DFT results

Task: estimate the scalar-relativistic r2SCAN result for a two-atom system of uncharged Na and Hg in free space (μ < 0 if Hg is δ−, lowest-energy electronic solution found).
Answer: dipole moment (1.2 Å apart) -3.80 D, dipole moment (1.3 Å apart) -4.02 D, dipole moment (1.4 Å apart) 0.53 D, dipole moment (1.5 Å apart) 0.84 D, dipole moment (1.6 Å apart) 0.99 D and dipole moment (1.8 Å apart) 0.94 D

Q: What does ωB97M-V without VV10//ωB97X-D3(BJ) give for gaseous Si(CF3)Cl2 (name: dichloro(trifluoromethyl)silicon)?
A: The dipole moment is 1.51 D.